Computed values

single Rh atom on freestanding pristine monolayer 1T-PtSe2, relaxed adsorbed position, 48 atoms per periodic cell of the sheet
functional: r²SCAN+rVV10
highest filled level relative to the vacuum (on the atom's side): -4.80 eV
lowest empty level relative to the vacuum (on the atom's side): -4.59 eV